Q: What does r2SCAN+rVV10 give for tetragonal P42/nmc Hf0.5Zr0.5O2 with Ca and W substituting 6.25% and 6.25% of the cations, respectively (unstressed, disorder represented by a single Hf14Zr14Ca2W2O64 quasirandom cell) (remark: the tetragonal cell is distorted, and is tetragonal only on average)?
A: The mean Born effective charge of Ca is 2.53 e, the mean Born effective charge of Hf is 5.32 e, the mean Born effective charge of Zr is 5.42 e, the mean Born effective charge of W is 6.69 e and the mean Born effective charge of O is -2.64 e.

Q: What does r2SCAN+rVV10 give for polar orthorhombic (Pca21) Hf0.5Zr0.5O2 with Ca on 6.25% of the cation sites and compensating vacancies on 3.12% of the O sites ((001) growth plane, +2% biaxial strain, disorder represented by a single quasi-random Hf15Zr15Ca2O62 supercell)?
A: The mean Born effective charge of Ca is 2.52 e, the mean Born effective charge of Hf is 5.18 e, the mean Born effective charge of Zr is 5.26 e and the mean Born effective charge of O is -2.61 e.

Task: estimate the r2SCAN+rVV10 result for tetragonal P42/nmc HfO2 with Ca substituting 6.25% of the cation sites and charge-compensating vacancies on 3.12% of the O sites (unstressed, disorder represented by a single Hf30Ca2O62 quasirandom cell) (remark: the tetragonal cell is distorted, and is tetragonal only on average).
Answer: mean Born effective charge of Ca 2.54 e, mean Born effective charge of Hf 5.18 e and mean Born effective charge of O -2.59 e

Q: What does r2SCAN+rVV10 give for polar orthorhombic (Pca21) ZrO2 with Ca on 3.12% of the cation sites and compensating vacancies on 1.56% of the O sites ((001) film at -2% biaxial strain, one quasi-random Zr31CaO63 cell)?
A: The mean Born effective charge of Ca is 2.57 e, the mean Born effective charge of Zr is 5.35 e and the mean Born effective charge of O is -2.67 e.

Task: estimate the r2SCAN+rVV10 result for tetragonal P42/nmc Hf0.5Zr0.5O2 with Ca substituting 6.25% of the cation sites and charge-compensating vacancies on 3.12% of the O sites (unstressed, disorder represented by a single Hf15Zr15Ca2O62 quasirandom cell) (remark: the tetragonal cell is distorted, and is tetragonal only on average).
Answer: mean Born effective charge of Ca 2.54 e, mean Born effective charge of Hf 5.21 e, mean Born effective charge of Zr 5.32 e and mean Born effective charge of O -2.63 e

Q: What does r2SCAN+rVV10 give for Hf0.5Zr0.5O2 with the monoclinic P21/c structure, Ca acceptors on 3.12% of the cation sublattice, O-site vacancies (1.56%) providing charge compensation (epitaxial constraint: polar phase (111), biaxial strain -1%, orientation of lowest energy for this phase, 1 SQS, Zr16Hf15CaO63) (remark: the monoclinic phase is strongly distorted)?
A: The mean Born effective charge of Ca is 2.56 e, the mean Born effective charge of Hf is 5.19 e, the mean Born effective charge of Zr is 5.27 e and the mean Born effective charge of O is -2.62 e.

Task: estimate the r2SCAN+rVV10 result for HfO2 with the monoclinic P21/c structure, Ca acceptors on 3.12% of the cation sublattice, O-site vacancies (1.56%) providing charge compensation (epitaxial constraint: polar phase (111), biaxial strain +2%, orientation of lowest energy for this phase, 1 SQS, Hf31CaO63).
Answer: mean Born effective charge of Ca 2.59 e, mean Born effective charge of Hf 5.13 e and mean Born effective charge of O -2.56 e

Task: estimate the r2SCAN+rVV10 result for Ca-Ti co-doped wurtzite Al0.75Sc0.25N with 8.33% Ca and 8.33% Ti on the cation sites (unstressed, disorder represented by a single Al28Sc12Ti4Ca4N48 quasirandom cell).
Answer: mean Born effective charge of Ca (perpendicular to c) 2.18 e, mean Born effective charge of Ca (along c) 2.24 e, mean Born effective charge of N (perpendicular to c) -2.79 e and mean Born effective charge of N (along c) -2.96 e